Formula & Space group & Case & Method & Electronic DOS in a window of about ±0.2 eV centered on the Fermi energy [states/eV per atom] \\
\hline
Ta2P3 & P-6m2 & in the Mo2P3 lattice & r²SCAN+SOC & 0.560 \\